Calculations on [NbF5(H2O)2] in water (pentagonal bipyramidal, singlet) with ωB97M-V/SMD//B3LYP-D4 with no outer waters yield a smallest WBI between Nb and a bonded F atom of 0.67, a Nb–F Wiberg bond index (highest value) of 0.74 and a Nb–OH2 Wiberg bond index of 0.36.